Simulation summary

| Crystal | Space group | Case | Theory | Remark | Result |
|---|---|---|---|---|---|
| In-Zn-O in the amorphous phase (In:Zn at. ratio 2:1) | - | Zn atom (bonded to 4 O; 2.97 Å from the defect) at interstitial H (charge -1; as H on metal; nearest metals Zn at 1.7 Å, In at 1.9 Å, Zn at 2.8 Å, Zn at 3.0 Å and Zn at 3.4 Å) | r²SCAN | not checked against measurements; a learned potential made the glass; usually not the lowest form at this charge; includes a lasting rearrangement of the glass; without the cell's charged background, about 0.2 eV higher per unit of positive charge; with the core hole its sign may differ | initial-state Zn 1s binding-energy shift (relative to its element's mean in the defect-free film) -0.38 eV; initial-state Zn 1s binding-energy shift (relative to the same atom without the defect) -0.08 eV |
| reaction H2O + Hf(OH)3(OHfF3) → HfF3(OH) + Hf(OH)4 in aqueous solution | - | undissociated molecules at 1 mol/L in pure water, no explicit solvent | ωB97M-V/C-PCM//B3LYP-D4 | checked against only a few measurements | Gibbs energy of reaction at 25 °C 14.4 kJ/mol |
| gaseous Pr2B12C12H72N6, the dimer of Pr(C2H12B2N)3 (C2H12B2N has SMILES [BH3-][N+]([BH3-])(C)C) | - | from the crystal with space group P21/c, 4 formula units per primitive cell | rev-vdW-DF2 | - | lowest harmonic wavenumber 22 cm-1 |
| zinc blende GaN with Li on 4.17% of the cation sites and Ta on 4.17% of the cation sites | - | stress-free, one quasi-random Ga44Li2Ta2N48 cell | DFT-LDA | not checked against measurements | energy relative to the wurtzite phase 42.0 meV per formula unit |
| adatom of phosphorus on the Mo3Si(110) surface terminated by silicon atoms | - | 1.5 P atoms/nm², most stable site | rev-vdW-DF2 | - | height of P above the clean surface's top atoms 1.35 Å; distance from P to the nearest Si 2.46 Å; distance from P to the nearest Mo 2.49 Å; Bader charge of P -0.64 e |
| SiO2/4H-SiC(11-20) stack | - | C atom (bonded to 1 H at 1.09 Å and 3 Si at 1.85 to 1.88 Å; bonded to the added H; 2.2 Å into the 4H-SiC from the interface) at a Si vacancy with added 2 H (charge -1; spin moment 1 μB; 2.1 Å into the 4H-SiC from the interface) in a stack | r²SCAN ΔSCF on HSE06 geometries | atoms' shifts narrowly missed their lab check; one small model of the interface; the mean of any spin-split line | core-level C 1s binding-energy shift (relative to the same atom without the defect) -0.59 eV |
| β-Si3N4(0001) (NH2: 6.0 nm⁻², NH: 6.0 nm⁻²) | - | band of the N-H stretch of hydrogen-bonded NH2 bonded to Hf and Si (the lower in wavenumber of 2 such; one mode per cell) at the reacting site before the step N-HfCl2(NH2)* + NH3 → N-HfCl(NH2)2* + HCl (earlier: HfCl4 binds at N-H and loses Cl as HCl, then NH3 replaces the grafted group's Cl with NH2, releasing HCl), 1.5 nm² cell | r²SCAN+rVV10 | not checked against measurements | infrared intensity (per cell, field normal to the surface) 12 km/mol |
| non-crystalline In2O3 | - | reaction In-O + HCl → In-Cl + H-O of one molecule with one In-O bond, at one 2.33 Å bond picked for a low transition state, with the attacked In bonded to 6 O, and the leaving O to 4 In at angles of 105°, 120° and 134° to the bond | r²SCAN+rVV10 | this method missed its lab check on reaction energies; a learned potential made the glass; other bonds change too; the search is unsure in glasses with a metal; the molecule falls apart with no barrier; includes a lasting rearrangement of the glass | reaction energy (from the free gas and the empty glass, negative if favourable) -0.13 eV |
| amorphous HfAl2O5 | - | reaction Al-O + H2 → Al-H + H-O of one molecule with one Al-O bond, at one 1.66 Å bond picked for a low transition state, with the attacked Al bonded to 4 O, and the leaving O to 2 Al at an angle of 139° to the bond | rev-vdW-DF2 on r²SCAN+rVV10 geometries | not checked against measurements; a learned potential made the glass; other bonds change too; the search is unsure in glasses with a metal | energy of the molecule beside the bond before it reacts (relative to the free gas and the empty glass) 0.59 eV |
| amorphous In-Zn oxide (In:Zn = 5:1) | - | In atom (bonded to 6 O at 2.03 to 2.33 Å), defect-free, quenched sample 7 | r²SCAN | such values missed their lab check, which had only other elements; a learned potential made the glass; the sign means little, as η is near 1 | quadrupole coupling C_Q of ¹¹⁵In 222 MHz; field-gradient asymmetry η 0.97 |
| reaction Si2Cl6* → 2 SiCl3* on Si-terminated IrSi(011) (axes b < a < c) precovered with 19.1 Ir per nm² | - | 1.57 nm² cell | rev-vdW-DF2 | this method missed its lab check on clean surfaces' barriers; DFT didn't follow the whole path; the saddle is mainly another motion than the bond's breaking | energy of the transition state relative to the gas-phase reactant -0.20 eV |
| a-SiO2 between two TaN(001) contacts (4.0 extra O/nm²) | - | O atom (bonded to 1 Si at 1.60 Å and 1 Ta at 1.88 Å with an angle of 176°; 3.1 Å from the defect's centre; 1.8 Å into the amorphous SiO2 from the electrode's outer plane) at O on N's site (in the electrode's outer plane) in a stack | PBEsol ΔSCF on r²SCAN geometries | atoms' shifts narrowly missed their lab check; one small model of the interface; the oxide's binding energies are probably too high | core-level O 1s binding energy (from the Fermi level, calibrated to one measured line) 531.04 eV |
| H interstitial near the Si(001) interface with Si3N4 | - | 0.4 Å into the amorphous Si3N4 from interface 1, bonded to 1 N at charge +1, bonded to 1 Si at charge -1, Fermi level at the VBM of Si, against H2 molecules | HISS | one site in one model; not checked against measurements | formation energy (charge -1) 1.96 eV |
| 4H-silicon carbide | P63mc | F(C)–Ge(Si), 4H polytype, charge 0, spin 1/2, on the hexagonal site of Si and the quasi-cubic site of C, about C1 symmetry, nucleus: C with 4 Si at 1.83 to 1.89 Å, 1.83 Å from the atom with the most spin | PBEsol on HSE06 geometries | - | isotropic ¹³C hyperfine coupling a 24.7 MHz; axial ¹³C hyperfine coupling b (A∥ = a + 2b) 2.01 MHz; net spin on the atom (in its Voronoi cell) 0.032 electrons |
| gaseous Zn(EtCp)2 | - | name: bis(ethylcyclopentadienyl)zinc | G0W0@ωB97X-D3(BJ)//ωB97X-D3(BJ) | - | binding energy of occupied level 1 (counted from the highest, with levels of like energy grouped) 7.5 eV |
| cubic molybdenum | Im-3m | randomly distributed Ta_Mo substitutional defects, 6.0 per 100 lattice sites, atoms at rest, averaged over directions | r²SCAN + Kubo-Greenwood on PBEsol geometries | spin-orbit coupling, which is left out, would probably raise it | residual resistivity 2.6 μΩ cm; residual resistivity per defect concentration 0.43 μΩ cm per % of sites |
| a single P adatom on bare CoSi2(111), ending in a Si-Co-Si trilayer | - | - | RPBE | the same calculation in r2SCAN+rVV10 missed its lab check on barriers | hopping diffusion barrier in the easiest direction 0.404 eV |
| surface step Al(C2H5)3(ads) → Al(C2H5)2(ads) + C2H5(ads) on Al/Sc-terminated Al3Sc(111) with a preadsorbed C2H5 coverage of 5.2 nm⁻² | - | 1.16 nm² cell | harmonic transition-state theory on RPBE//rev-vdW-DF2 | the layer rearranges into a higher form than its reference, and a lower one may exist; may be too fast, as any rise to the separated fragments isn't counted | log10 of the reaction probability per collision from the gas (300 °C, if the layer doesn't block it) -43.3 |
| wet-etch step in which H3PO4 in water breaks the Al-N bond of the AlN cluster model Al(OH)F(H2O)-NHAl(OH)2(H2O) | - | 3 further explicit waters, etchant at 1 mol/L, a path on which the metal first binds the new group | PBE0-D3(BJ)/SMD//B3LYP-D4 | this method missed its lab check; rough, as its top isn't a saddle; the metal has fewer neighbors than in many solids, so may react far more easily than its film; the metal may hold too few waters; ωB97M-V's barriers on metals are below measured ones; forms with a further bridge, which can be much lower, were left out | Gibbs energy barrier at 25 °C (largest rise from the reactants or any minimum reached first) 61.7 kJ/mol; log10 of the Eyring rate per bond in s⁻¹ (25 °C, 1 mol/L of etchant) 2.0 |
| aqueous conversion of [Zn(C2H6O7P2)(H2O)4] (octahedral, singlet, ligand bound by 2 phosphoryl O, protonated at alcohol O and phosphoryl O ×2) to [Zn(C2H6O7P2)(H2O)3] (trigonal bipyramidal, singlet, ligand bound by 2 phosphoryl O, protonated at alcohol O and phosphoryl O ×2) | - | balanced by liquid water; ligand, in any protonation state: 1-hydroxyethane-1,1-diphosphonate | LC-ωPBE-D3(BJ)/SMD//B3LYP-D4 with no outer waters | not checked against measurements | standard Gibbs energy change at 25 °C 2.1 kJ/mol |
| Ru(0001) with a quarter monolayer of atomic oxygen adsorbed at hcp hollows in a (2×2) arrangement | - | surface O atom (bonded to 3 Ru, and to Ti of the adsorbate; 0.4 Å above the adsorbate-free surface's top heavy atom) beside intact adsorbed TiBr4, coverage 0.99 per nm² | r²SCAN+rVV10 | partly dissociated, with a bond stretched by over 18%; at best metastable, as a reacted form is lower; a bond of the surface opens | shortest bond length O-Ru 2.18 Å; longest bond length O-Ru 2.21 Å; bond length O-Ti (to the adsorbate) 1.82 Å |
| a bilayer of GaSe-type In2SSe (S-In-In-Se from the bottom) in AbbA CaaC stacking | - | sites lettered from the bottom, anions in capitals | optB86b-vdW | not checked against measurements | valence band maximum relative to the vacuum above -5.844 eV; conduction band minimum relative to the vacuum above -4.693 eV |
| monoclinic Bi1 Sb1 Te3 | P2/m | O(Te), an ordered alloy, on the 2n site with 1 Sb + 2 Bi neighbours at a mean 3.04 Å | DD-RSH-CAM | - | distance from the O atom to its nearest neighbour, Sb (charge 0) 2.00 Å; displacement of the O atom from the lattice site (charge 0) 1.21 Å |
| monoclinic zirconia | P21/c | N(O)–Ti(Zr), charge +2, spin 1/2, on the O site with 3 Zr at a mean 2.09 Å, about C1 symmetry, nucleus: Ti with 6 O at 1.92 to 2.28 Å and 1 N at 2.02 Å, part of the defect, 2.02 Å from the atom with the most spin | HSE | - | net spin on the atom (in its Voronoi cell) -0.037 electrons; net s spin on the atom (in its PAW sphere) -0.001 electrons; net p spin on the atom (in its PAW sphere) -0.002 electrons; net d spin on the atom (in its PAW sphere) -0.039 electrons |